crystal & system & functional & remark & d_min(O–Mo) [Å] & O-Mo bond length (max) [Å] & r(O_surf–W_ads) [Å] \\
\hline
O-covered Mo(110) (0.50 ML, threefold sites, 2×1) & surface O atom (bonded to 3 Mo, and to W of the adsorbate; level with the adsorbate-free surface's top heavy atom; one of 2 alike) beside reacted WCl5 (split into Cl4W (on Mo and O) and Cl (on Mo)), adsorbed at a surface density of 0.89 × 10¹⁴ per cm² & r²SCAN+rVV10 & other products may be lower & 2.05 & 2.11 & 2.11 \\